- α-GaN, W$_\text{i}$, net spin 2 μB at charge +2 and 1 μB at charge +1, in a metastable form at charge +1: HISS (remark: from an extrapolated curve; such barriers missed their lab check, and real ones can be far lower) classical capture barrier from the configuration-coordinate curves (electron capture at charge +2) 0.01 eV
- Ru(CH$_{3}$)(CO)$_{2}$* → Ru(CH$_{3}$)(CO)* + CO* on Ru(0001): harmonic transition-state theory on rev-vdW-DF2 (remark: this method missed its lab check on barriers) log10 of the forward rate constant in s⁻¹ (200 °C) 9.9, log10 of the forward rate constant in s⁻¹ (300 °C) 10.5, log10 of the forward rate constant in s⁻¹ (400 °C) 10.9, log10 of the backward rate constant in s⁻¹ (300 °C, per site at unit coverages) 7.4
- decomposition of surface-bound SiH$_{2}$F to SiH$_{2}$* and F* on Ru/Si-terminated CsCl-type RuSi (110): optB88-vdW//rev-vdW-DF2 (remark: the same calculation in rev-vdW-DF2 missed its lab check) activation barrier from the adsorbed reactant 0.83 eV
- CH3NCH2 adsorbed on Mo(111): r2SCAN+rVV10//rev-vdW-DF2 (remark: the same calculation in rev-vdW-DF2 missed its lab check on binding energies) harmonic free energy of adsorption at 10 Pa (200 °C) -1.27 eV, harmonic free energy of adsorption at 10 Pa (300 °C) -1.01 eV, harmonic free energy of adsorption at 10 Pa (400 °C) -0.74 eV